Simulation summary

Formula; Case; Theory; Remark; Result
amorphous In-Zn-O with In:Zn = 2:1; O atom (bonded to 3 In and 1 Zn at 1.96 to 2.37 Å), defect-free, melt-quenched sample 6; LAK on r2SCAN geometries; "such values missed their lab check; a learned potential made the glass"; ¹⁷O quadrupolar coupling constant C_Q 3.82 MHz
amorphous Ga-Zn oxide (Ga:Zn = 1:5); "O atom (bonded to 2 Ga and 1 Zn; 3.31 Å from the defect) at an O vacancy with one H 2.5 Å away (charge -1; as H on metal; the missing O was bonded to 1 Ga and 3 Zn; the metals nearest to the vacant site are Ga at 1.6 Å, Zn at 1.6 Å, Zn at 1.7 Å, Zn at 2.5 Å and Ga at 3.2 Å)"; DFT (r2SCAN); "such values missed their lab check; a learned potential made the glass; metals trap two of the electrons, and in HSE06 such forms are almost never as stable as charge +1"; "¹⁷O quadrupolar coupling constant C_Q 5.16 MHz; EFG tensor asymmetry 0.48"
amorphous Ga-Zn-O with Ga:Zn = 1:1; "O atom (bonded to 1 Ga and 3 Zn; 3.27 Å from the defect) at an O vacancy (charge 0; the missing O was bonded to 1 Ga and 2 Zn; nearest metals Zn at 1.4 Å, Ga at 1.7 Å, Zn at 1.9 Å, Ga at 3.1 Å and Ga at 3.4 Å)"; DFT (r2SCAN); "such values missed their lab check; a learned potential made the glass"; "¹⁷O quadrupolar coupling constant C_Q 1.74 MHz; EFG tensor asymmetry 0.45"
amorphous 10:1:1 indium-gallium-zinc oxide; O atom (bonded to 4 In at 2.14 to 2.29 Å), defect-free, melt-quenched sample 5; r2SCAN with semicore states; "such values missed their lab check; a learned potential made the glass; the sign means little, as η is near 1"; ¹⁷O quadrupolar coupling constant C_Q -0.98 MHz
amorphous Ga-Zn-O with Ga:Zn = 5:1; "O atom (bonded to 3 Ga; 3.65 Å from the defect) at an O vacancy (charge +2; the missing O was bonded to 3 Ga; nearest metals Ga at 2.2 Å, Ga at 2.3 Å, Ga at 2.4 Å, Ga at 2.9 Å and Ga at 3.3 Å)"; DFT (r2SCAN); "such values missed their lab check; a learned potential made the glass"; "¹⁷O quadrupolar coupling constant C_Q 5.98 MHz; EFG tensor asymmetry 0.45"
amorphous In-Ga-O with In:Ga = 2:1; "O atom (bonded to 2 In and 1 Ga; 3.87 Å from the defect) at an O vacancy holding one H (charge -1; as H on metal; the missing O was bonded to 2 In and 2 Ga; nearest metals In at 1.9 Å, Ga at 2.1 Å, In at 2.2 Å, Ga at 2.3 Å and Ga at 3.4 Å)"; HSE06 on r2SCAN geometries; "such values missed their lab check; a learned potential made the glass; it may ionize in a larger cell; metals trap two of the electrons, and in HSE06 such forms are almost never as stable as charge +1; includes a lasting rearrangement of the glass"; ¹⁷O quadrupolar coupling constant C_Q 2.38 MHz
amorphous 1:3:6 indium-gallium-zinc oxide; "O atom (bonded to 2 Ga and 1 Zn; 2.70 Å from the defect) at an O vacancy holding one H (charge +1; as H on metal; the missing O was bonded to 1 Ga and 3 Zn; nearest metals Zn at 1.6 Å, Ga at 2.3 Å, Zn at 2.5 Å, Ga at 3.0 Å and Zn at 3.2 Å)"; HSE06 on r2SCAN geometries; "such values missed their lab check; a learned potential made the glass"; ¹⁷O quadrupolar coupling constant C_Q 6.36 MHz
amorphous 1:2:1 indium-gallium-zinc oxide; "O atom (bonded to 2 Ga and 2 Zn; 3.13 Å from the defect) at interstitial H (charge -1; as a hydroxyl; nearest metals Zn at 2.3 Å, Zn at 2.4 Å, Zn at 2.6 Å, Ga at 2.8 Å and Ga at 3.5 Å)"; DFT (r2SCAN); "such values missed their lab check; a learned potential made the glass; metals trap two of the electrons, and in HSE06 such forms are almost never as stable as charge +1; includes a lasting rearrangement of the glass"; "¹⁷O quadrupolar coupling constant C_Q -3.78 MHz; EFG tensor asymmetry 0.79"
amorphous 3:2:1 indium-gallium-zinc oxide; "O atom (bonded to 2 In and 1 Ga; 3.86 Å from the defect) at interstitial H (charge -1; as H on metal; nearest metals Zn at 1.7 Å, In at 2.0 Å, Ga at 3.0 Å, In at 3.3 Å and Zn at 3.4 Å)"; HSE06 on r2SCAN geometries; "such values missed their lab check; a learned potential made the glass; usually not the lowest form at this charge; includes a lasting rearrangement of the glass"; ¹⁷O quadrupolar coupling constant C_Q 4.98 MHz
amorphous In-Zn-O with In:Zn = 5:1; "O atom (bonded to 4 In; 3.09 Å from the defect) at an O vacancy (charge 0; the missing O was bonded to 1 In and 2 Zn; nearest metals Zn at 1.6 Å, Zn at 1.6 Å, In at 1.8 Å, In at 3.1 Å and In at 3.6 Å)"; HSE06 on r2SCAN geometries; "such values missed their lab check; a learned potential made the glass"; ¹⁷O quadrupolar coupling constant C_Q 3.76 MHz
amorphous Ga-Zn-O with Ga:Zn = 2:1; "O atom (bonded to 2 Ga and 1 Zn; 2.85 Å from the defect) at an O vacancy holding one H (charge -1; as H on metal; the missing O was bonded to 3 Ga; nearest metals Ga at 1.7 Å, Ga at 1.8 Å, Ga at 2.2 Å, Zn at 2.9 Å and Ga at 3.1 Å)"; LAK on r2SCAN geometries; "such values missed their lab check; a learned potential made the glass; metals trap two of the electrons; the sign means little, as η is near 1"; ¹⁷O quadrupolar coupling constant C_Q 4.07 MHz
amorphous In-Zn-O with In:Zn = 1:5; "O atom (bonded to 4 Zn; 3.94 Å from the defect) at an O vacancy (charge +2; the missing O was bonded to 4 Zn; nearest metals Zn at 1.7 Å, Zn at 2.4 Å, Zn at 2.7 Å, Zn at 2.9 Å and In at 3.1 Å)"; LAK on r2SCAN geometries; "such values missed their lab check; a learned potential made the glass; includes a lasting rearrangement of the glass"; ¹⁷O quadrupolar coupling constant C_Q -3.51 MHz
amorphous 1:4:1 indium-gallium-zinc oxide; O atom (bonded to 3 Ga at 1.87 to 2.03 Å), defect-free, melt-quenched sample 8; r2SCAN with semicore states; "such values missed their lab check; a learned potential made the glass"; ¹⁷O quadrupolar coupling constant C_Q 5.87 MHz
amorphous In-Ga-O with In:Ga = 1:5; "O atom (bonded to 1 In and 2 Ga; 3.83 Å from the defect) at an O vacancy holding one H (charge +1; as H on metal; the missing O was bonded to 3 Ga; nearest metals Ga at 1.8 Å, Ga at 2.0 Å, Ga at 2.1 Å, Ga at 3.1 Å and Ga at 3.6 Å)"; LAK on r2SCAN geometries; "such values missed their lab check; a learned potential made the glass"; ¹⁷O quadrupolar coupling constant C_Q 4.52 MHz
amorphous In-Ga oxide (In:Ga = 1:1); "O atom (bonded to 2 In and 1 Ga; 3.13 Å from the defect) at an O vacancy holding one H (charge -1; as H on metal; the missing O was bonded to 2 In and 2 Ga; nearest metals Ga at 2.3 Å, In at 2.3 Å, Ga at 2.5 Å, In at 2.7 Å and Ga at 2.8 Å)"; LAK on r2SCAN geometries; "such values missed their lab check; a learned potential made the glass; it may ionize in a larger cell; metals trap two of the electrons, and in HSE06 such forms are almost never as stable as charge +1"; ¹⁷O quadrupolar coupling constant C_Q 5.73 MHz
amorphous In-Ga-O with In:Ga = 1:2; "O atom (bonded to 1 In and 2 Ga; 2.75 Å from the defect) at an O vacancy holding one H (charge +1; as H on metal; the missing O was bonded to 3 Ga; nearest metals Ga at 1.9 Å, Ga at 2.3 Å, Ga at 2.7 Å, Ga at 2.9 Å and Ga at 2.9 Å)"; HSE06 on r2SCAN geometries; "such values missed their lab check; a learned potential made the glass"; ¹⁷O quadrupolar coupling constant C_Q 5.50 MHz